First-principles data

| compound | symmetry | functional | formation energy [eV/atom] |
|---|---|---|---|
| Mg2Zn3S3O2 | P1, No. 1 | MACE-MPA-0+D3(BJ) (machine-learned potential) | -1.47 |